DFT results

At the ωB97M-V//r²SCAN+rVV10 level, aniline adsorbed on amorphous Si3N4 with 4.3 F and 4.3 NH per nm² (coverage 0.86 per nm², intact) (remark: not checked against measurements; one small patch, and a learned potential made the glass; the surface is metastable, as it has a lower form) shows an adsorption energy (negative if bound) of -0.98 eV. At the rev-vdW-DF2 level, Ni(iPr-amd)2 adsorbed on Al/Ni-terminated NiAl(110) precovered with 0.6 iPr-amd per nm² (1.64 nm² cell, iPr-amd: N,N'-diisopropylacetamidinate) (remark: this method missed its lab check on clean surfaces; the layer rearranges into a higher form than its reference, and a lower one may exist) shows an adsorption energy (negative if bound) of -1.64 eV and a change in adsorption energy from the clean surface (positive if weaker) of 0.43 eV.